{"formula": "Ir2AuIn4", "sg": "R-3m", "xc": "r²SCAN", "Ir-5d N(E_F) per eV per Ir atom": 0.52, "Au-5d N(E_F) per eV per Au atom": 0.067, "In-5s N(E_F) per eV per In atom": 0.067, "In-5p N(E_F) per eV per In atom": 0.37}
{"formula": "BaMgSnTe3", "sg": "P2_1/m", "xc": "r2SCAN+rVV10", "44 component of the elastic stiffness tensor in Voigt notation [GPa]": 11.1, "55 component of the elastic stiffness tensor in Voigt notation [GPa]": 9.1, "66 component of the elastic stiffness tensor in Voigt notation [GPa]": 30.6, "15 component of the elastic stiffness tensor in Voigt notation [GPa]": -6.7, "25 component of the elastic stiffness tensor in Voigt notation [GPa]": -4.4, "35 component of the elastic stiffness tensor in Voigt notation [GPa]": -7.9}
{"formula": "SrCr3(BO3)4", "sg": "R32", "xc": "r2SCAN+U", "V/N [Å3/atom]": 9.9}
{"formula": "strontium chlorate", "sg": "Fdd2", "xc": "r2SCAN shifted to the HSE06 gap", "zero-frequency electronic refractive index": 1.66, "electronic dielectric constant": 2.76, "refractive index n (λ = 589 nm)": 1.68, "optical anisotropy Δn in the long-wavelength limit": 0.080, "birefringence Δn at 589 nm": 0.084, "ν_d": 56}
{"formula": "Pt12AgSn3", "sg": "P4/mmm", "xc": "r²SCAN", "interband ε_2 at 3 eV": 16, "interband ε_2 at 5 eV": 6.3}
{"formula": "ScZnIn", "sg": "P63mc", "xc": "r²SCAN", "modulus of elasticity in shear [GPa]": 56.0, "E-modulus [GPa]": 135, "Poisson's ratio ν": 0.21, "density ρ [g/cc]": 6.21, "bulk modulus [GPa]": 76.4, "universal anisotropy": 0.11}
{"formula": "PdAu2Zn", "sg": "P4/mmm", "xc": "r²SCAN", "DOS at the Fermi level [per eV per atom]": 0.17}
{"formula": "VNi4Zn", "sg": "C2/m", "xc": "r²SCAN", "nearest-neighbour Ni–Ni distance [Å]": 2.46, "closest Ni–Zn contact distance [Å]": 2.50, "closest V–Ni contact distance [Å]": 2.50}
{"formula": "HgGaSeBr", "sg": "P3m1", "xc": "r2SCAN+rVV10", "mean Bader charge on mercury atoms [e]": 0.02, "mean Bader charge on gallium atoms [e]": 1.15, "mean Bader charge on selenium atoms [e]": -0.70, "mean Bader charge on bromine atoms [e]": -0.47}
{"formula": "Na4SnS4", "sg": "P-421c", "xc": "r2SCAN shifted to the HSE06 gap", "n(E ⊥ c) at 589 nm": 2.10, "n_c(589 nm)": 2.09}
{"formula": "Sm2InGe2", "sg": "P4/mbm", "xc": "r²SCAN", "modulus of elasticity in shear [GPa]": 38.6, "E-modulus [GPa]": 97.9, "Poisson's ratio ν": 0.27, "density ρ [g/cc]": 7.81, "bulk modulus [GPa]": 70.0, "universal anisotropy": 0.61}
{"formula": "Pt7BiSb2", "sg": "I4/mmm", "xc": "r²SCAN", "closest Pt–Sb contact distance [Å]": 2.67, "closest Pt–Bi contact distance [Å]": 2.81}
{"formula": "Ba2InGe2", "sg": "P4/mbm", "xc": "r²SCAN", "V_zz(Ba) [×10²¹ V/m²]": -7.73, "asymmetry parameter of the electric field gradient at Ba": 0.70, "size of the Ba NMR quadrupolar coupling C_Q [MHz]": 44.1, "maximum barium nuclear quadrupole resonance (NQR) frequency [MHz]": 23.8, "V_zz(In) [×10²¹ V/m²]": -8.43, "asymmetry parameter of the electric field gradient at In": 0.00}
{"formula": "Co2WAl", "sg": "P4/mmm", "xc": "r²SCAN", "wavelength of the dip in R(λ) [nm]": 450, "R_min at the reflectivity dip [%]": 48}
{"formula": "Ti2Pd4Au3", "sg": "C2/m", "xc": "r²SCAN", "reflectance at 450 nm [%]": 57, "reflectance at 550 nm [%]": 56, "reflectance at 633 nm [%]": 54, "reflectance at 650 nm [%]": 54}
{"formula": "Co2CrGe", "sg": "P4/mmm", "xc": "r²SCAN", "Co-3d N(E_F) per eV per Co atom": 0.21, "Cr-3d N(E_F) per eV per Cr atom": 0.63, "Ge-4s N(E_F) per eV per Ge atom": 0.034, "Ge-4p N(E_F) per eV per Ge atom": 0.065}
{"formula": "Pb2SnF8", "sg": "C2/m", "xc": "r²SCAN", "closest Sn–F contact distance [Å]": 1.95, "closest Pb–F contact distance [Å]": 2.36}
{"formula": "Cs4SBrF", "sg": "P2_1/m", "xc": "r2SCAN+rVV10 shifted to the HSE06 gap", "b-axis refractive index at 589 nm": 1.78, "RI at 589 nm (vibration direction 34° from a)": 1.81, "n(589 nm) at 54° from c": 1.83}
{"formula": "AlAsSe3", "sg": "C2/m", "xc": "r2SCAN+rVV10", "electron band mass [m₀]": 0.29}
{"formula": "RbKOsCl6", "sg": "P312", "xc": "r2SCAN+rVV10 shifted to the HSE06 gap", "zero-frequency electronic refractive index": 1.76, "electronic dielectric constant": 3.10, "refractive index n (λ = 589 nm)": 1.82, "optical anisotropy Δn in the long-wavelength limit": 0.026, "birefringence Δn at 589 nm": 0.041, "absorption threshold for vertical transitions at α = 1 μm⁻¹ [eV]": 1.69}
{"formula": "RbSH·H2O", "sg": "Cmc21", "xc": "r2SCAN+rVV10", "sulfur 3p occupation number per atom": 4.9, "occupied S 3p band center relative to the valence band maximum [eV]": -1.02}
{"formula": "Sc2RhPtAl4", "sg": "Amm2", "xc": "r²SCAN", "interband ε_2 at 0.5 eV": 49, "interband ε_2 at 0.75 eV": 37, "interband ε_2 at 1 eV": 25, "interband ε_2 at 1.25 eV": 27, "interband ε_2 at 1.5 eV": 26, "interband ε_2 at 2 eV": 16}
{"formula": "GaHPo", "sg": "Cm", "xc": "r2SCAN shifted to the HSE06 gap + SOC", "n_c(589 nm)": 2.98, "RI at 589 nm (along a)": 3.68, "b-axis refractive index at 589 nm": 3.69}
{"formula": "Ti2RhAu", "sg": "P4/mmm", "xc": "r²SCAN", "unscreened free-carrier plasma energy ħω_p [eV]": 3.96, "minimum unscreened plasma energy over polarizations [eV]": 2.89, "lowest plasmon excitation energy [eV]": 11.09, "localized surface plasmon resonance quality factor −ε_1/ε_2 at 633 nm": 0.30, "solar-weighted absorptance of an optically thick sample [%]": 39, "fraction of daylight transmitted by a 10-nm-thick film [%]": 31}